Computed values

At the r2SCAN+rVV10 level, wurtzite-structure ZnS (stress-free, single domain) (remark: not checked against measurements) shows an elastic tensor component C11 of 130 GPa, an elastic tensor component C12 of 62 GPa, an elastic tensor component C13 of 48 GPa, an elastic tensor component C33 of 155 GPa and an elastic tensor component C44 of 29 GPa.